Computed values

With harmonic transition-state theory on RPBE//rev-vdW-DF2, we obtain for the reaction Ir(EtCp)(chd)* + O* → Ir(cyclo[C(CHCH3)CHCHCHCH])(chd)* + OH* on Ir(111) (chd: 1,3-cyclohexadiene) a common logarithm of the rate constant of the forward reaction in s⁻¹ per site, at 200 °C and unit coverages of 3.5, a common logarithm of the rate constant of the forward reaction in s⁻¹ per site, at 300 °C and unit coverages of 5.4, a common logarithm of the rate constant of the forward reaction in s⁻¹ per site, at 400 °C and unit coverages of 6.8 and a log₁₀(k_−1/s⁻¹), reverse step, per site with θ = 1 for each reacting adsorbate, T = 300 °C of -3.8.

With ωB97M-V/SMD//B3LYP-D4 with no outer waters, we obtain for aqueous [CuI(H2O)4]⁺ (square pyramidal, doublet) a HOMO level of -9.128 eV, an energy of the lowest unoccupied molecular orbital (which may be diffuse) of -1.661 eV, a solvation free energy (continuum model) of -346.7 kJ mol⁻¹ and a dipole moment relative to the centre of mass of 15.86 D.

With B2GP-PLYP-D3(BJ)//ωB97X-D3(BJ), we obtain for the gas-phase dissociation Hnacnac → CH3NC(CH3)CHCCH3 + NHMe (parent molecule: N,N'-dimethyl-2,4-pentanediimine (enamine)) (remark: not checked against measurements) a bond dissociation energy at 0 K of 4.44 eV.

Calculations on gaseous WOF (name: fluorooxotungsten) with ωB97X-D3(BJ) yield a net atomic charge of tungsten in the Hirshfeld scheme of 0.61 e, a net atomic charge of oxygen in the Hirshfeld scheme of -0.35 e, a net atomic charge of fluorine in the Hirshfeld scheme of -0.26 e, a Hirshfeld spin population on the W atom of 2.98, a Hirshfeld spin population on the O atom of -0.02 and a Hirshfeld spin population on the F atom of 0.04.

With hybrid DFT (HSE06), we obtain for the point defect Al(Ge) in diamond-cubic germanium (ground-state configuration in each charge state) an isotropic elastic dipole in charge state -1 with the Fermi level at the VBM (positive for lattice expansion) of 1.2 eV.

Calculations on the aqueous cleavage of the Sn-O bond of Sn(OH)3-OSi(OH)3 (a cluster model of a silicate of Sn) by water (extra explicit H2O: 3, medium: pure water, reaction: hydrolysis) with ωB97M-V/C-PCM//B3LYP-D4 (remark: this method missed its lab check; includes the metal's uptake of water; the metal may hold too few waters; forms with a further bridge, which can be much lower, were left out) yield a Gibbs energy change ΔG for forming the prereaction complex from the separated reactants at 25 °C of -51.1 kJ mol⁻¹ and a relative free energy of the product complex (PC) at 25 °C, with the sum of the isolated reactants set to zero of -13.0 kJ mol⁻¹.

Calculations on *NH2NH → *NHNH + *H on the Hf/N-terminated HfN(100) facet with harmonic transition-state theory on optB88-vdW//rev-vdW-DF2 (remark: the same calculation in rev-vdW-DF2 missed its lab check on barriers; the program warned about an electronic state) yield a 200 °C forward rate constant, log10(k/s⁻¹) of 3.8, a 300 °C forward rate constant, log10(k/s⁻¹) of 5.3, a 400 °C forward rate constant, log10(k/s⁻¹) of 6.4 and a log₁₀(k_−1/s⁻¹), reverse step, per site with θ = 1 for each reacting adsorbate, T = 300 °C of 0.2.

Calculations on the reaction MoOBr2* → MoOBr* + Br* on Si-terminated hexagonal MoSi2(10-11) with harmonic transition-state theory on RPBE//rev-vdW-DF2 yield a 200 °C forward rate constant, log10(k/s⁻¹) of 4.0, a 300 °C forward rate constant, log10(k/s⁻¹) of 5.5 and a 400 °C forward rate constant, log10(k/s⁻¹) of 6.5.

Calculations on rutile-phase TiO2 containing 2 Al in place of Ti and 1 vacant O site per 16 formula units ((001) film, biaxial strain ε = +1%, minimum-energy configuration among those sampled, Cm space group) with r²SCAN+rVV10 (remark: not checked against measurements; the rutile cell can't hold a distortion that may lower it) yield a proportion of the valence band edge derived from oxygen states of 0.97, a fraction of Ti character at the bottom of the conduction band of 0.95 and a fraction of O character at the bottom of the conduction band of 0.05.

Calculations on the gas-phase dissociative ionization e⁻ + Me2C=CH2 → CH3C(CH2)2⁺ + H + 2 e⁻ (parent molecule: isobutene) with ωB97M-V//ωB97X-D3(BJ) yield a 0 K thermochemical limit for the reaction of 11.56 eV.

With DFT (r2SCAN), we obtain for diffusion of interstitial nickel in 4H-silicon carbide in P63mc, hexagonal (path: the lowest for long-range travel within one plane, charge 0) (remark: not checked against measurements) an activation energy for migration of 1.80 eV, a volume of migration, defined as +∂Em/∂p of 5.0 Å3, a ∂Em/∂ε_biax in the (001) plane, tensile strain positive of -52 meV/%, a minimum strain derivative of the migration barrier over orientations, uniaxial stress along [100] (tensile strain positive) of -68 meV/% and a (∂Em/∂ε)_max over orientations, uniaxial stress along [100], tension positive of 2 meV/%.

Calculations on the dissociative (e,2e) reaction of gas-phase GeH(CF3) leading to atomic H and rearranged Ge(CF3)⁺ with ωB97M-V//ωB97X-D3(BJ) (remark: not checked against measurements) yield a 0 K thermochemical limit for the reaction of 10.09 eV.

Calculations on an O atom (bonded to 1 In, 1 Ga and 2 Zn; 3.89 Å from the defect) at interstitial H (charge +1; as a hydroxyl; nearest metals Zn at 2.4 Å, In at 2.7 Å, In at 2.9 Å, Zn at 2.9 Å and In at 2.9 Å) in amorphous form of InGaZnO4 with LAK on r²SCAN geometries (remark: such values missed their lab check; a learned potential made the glass; includes a lasting rearrangement of the glass) yield a ¹⁷O QCC (C_Q) of -2.58 MHz.

Calculations on NEt3 adsorbed on Si0.5Ge0.5(100)-(2×1), with one H on each dimer atom (0.82 intact molecules per nm²) with r²SCAN+rVV10 (remark: one random arrangement of the alloy) yield a Bader charge on the adsorbate (net, positive for electron loss) of 0.01 e and an adsorption-induced vacuum level shift of -0.31 eV.

With LAK on r²SCAN geometries, we obtain for a Ga atom (bonded to 5 O; to 4 O without the defect; 3.46 Å from the defect) at interstitial H (charge -1; as a hydroxyl; nearest metals Zn at 2.4 Å, Zn at 2.5 Å, In at 2.6 Å, In at 2.6 Å and In at 2.7 Å) in a-In–Ga–Zn–O with cation ratio In:Ga:Zn = 2:1:3 (remark: such values missed their lab check; a learned potential made the glass; metals trap two of the electrons, and in HSE06 such forms are almost never as stable as charge +1; includes a lasting rearrangement of the glass) a ⁷¹Ga quadrupole coupling C_Q (eQV_zz/h) of 12.6 MHz.

Calculations on Ti-doped ZnO (P63mc, 6.25% of Zn sites substituted, 2.6×10²¹ cm⁻³) (neutral dopants in a periodic supercell, undoped r2SCAN lattice parameters, without SOC) with TASK on r²SCAN geometries (remark: not checked against measurements; dopant states pin the Fermi level, so the carrier count is an estimate) yield a mag. moment/dopant of 1.15 μB, an atom-resolved magnetic moment M(Ti) of 1.08 μB and a moment carried by the atoms neighbouring titanium of -0.15 μB.

With ωB97M-V//ωB97X-D3(BJ), we obtain for gaseous GaCl3(OH2) (name: aquatrichlorogallium) a Cl(3p) character of the hole left by vertical ionisation of 100 % and a root-mean-square orbital radius r_rms of the electron removed by vertical ionization of 2.3 angstrom.

Calculations on the recoil ejection of Cl from the surface of H-terminated Si(100)-(2×1) (initially one H per dimer atom) with 1.7 H atoms per nm² replaced by Cl (outermost Cl atom with 1 Cl-Si bond to the surface, recoil along the outward surface normal, 1.18 nm² cell, 0 K) with r²SCAN molecular dynamics (remark: this method missed its lab check on differences between elements' cohesive energies) yield a critical recoil energy of 4.94 eV and a ratio of the recoil energy threshold to the removal energy with atoms held fixed of 1.19.

Calculations on the exchange reaction Al(C2H5)3(g) + AlH3(g) → AlH(C2H5)2(g) + AlH2(C2H5)(g) with transition-state theory with Eckart tunneling on PBE0-D3(BJ)//ωB97X-D3(BJ) (remark: not checked against measurements; in ωB97M-V at 300 °C it's limited by collisions, so only an upper bound; overstated, as the saddle lies below the reactants; the pair may be trapped as a complex) yield a log10 rate constant (cm3 molecule-1 s-1, 100 °C, high-P limit) of -9.4, a log10 rate constant (cm3 molecule-1 s-1, 200 °C, high-P limit) of -9.3, a log10 rate constant (cm3 molecule-1 s-1, 300 °C, high-P limit) of -9.3 and a log10 rate constant (cm3 molecule-1 s-1, 400 °C, high-P limit) of -9.3.

With DFT-PBEsol, we obtain for the point defect Li(i) in anatase titanium dioxide in I41/amd, tetragonal (in the lowest-lying minimum on its diffusion path) (remark: not checked against measurements) a lowest principal value of the force dipole tensor at defect charge q = +1, Fermi level at the top of the valence band (positive when it dilates the crystal) of 2.7 eV, a middle eigenvalue of the elastic dipole tensor, charge state +1, EF at the valence band maximum (positive for lattice expansion) of 5.2 eV and a maximum eigenvalue of the elastic dipole tensor Pij for q = +1 and EF = E_VBM (positive = expansive) of 5.2 eV.

Calculations on the point defect Mo(Ce) in ceria (CeO2) in Fm-3m, cubic with DFT (r2SCAN) (remark: this charge state isn't settled) yield a Q_Bader(Mo), q = +3 of 2.83 e.

With DFT (r2SCAN), we obtain for extra H atom at an interstitial site near the amorphous HfO2/amorphous InGaZnO4 interface (within amorphous InGaZnO4, 1.0 Å off interface 2, attached to 1 O in charge state q = +1, to 1 Hf and 1 In in charge state q = -1, electron chemical potential at the VBM of a-InGaZnO4, H2 molecules as reference) (remark: one site in one model; includes a wider rearrangement of the stack; not checked against measurements) an E_f (q = -1) of 3.28 eV.

With ωB97M-V/SMD//B3LYP-D4, we obtain for F⁻-induced Ge–Si bond scission in the SiGe model cluster Ge(SiH3)F2-SiH3 in water (3 extra explicit H2O, [etchant] = 1 M, associative pathway) (remark: this method missed its lab check; B3LYP-D4 and ωB97M-V disagree, so the saddle may be misplaced; ωB97M-V's barriers for Ge and SiGe are far above those from measured etch rates) a gas-phase electronic energy term in the Gibbs free energy barrier ΔG‡ at 25 °C of 23.9 kJ mol⁻¹, a contribution of implicit solvation to the free energy of activation at 25 °C of 41.9 kJ mol⁻¹, a ZPE part of the Gibbs barrier (25 °C) of 6.6 kJ mol⁻¹, a thermal contribution to the activation enthalpy (excluding zero-point energy) at 25 °C of -2.3 kJ mol⁻¹ and an entropy correction (-TΔS) to the Gibbs activation energy at 25 °C of 61.4 kJ mol⁻¹.

With PBEsol on HSE06 geometries, we obtain for the point defect Mn(Ga) in wurtzite gallium nitride in P63mc, hexagonal (charge +2, spin 1, about C3v symmetry, nucleus: Ga with 4 N at 1.92 to 2.05 Å, 3.21 Å from the atom with the most spin, mean of 9 alike) a nuclear quadrupole coupling constant (NQCC) of gallium-69 of 29.1 MHz and a net unpaired spin inside the atomic Voronoi polyhedron of 0.010 electrons.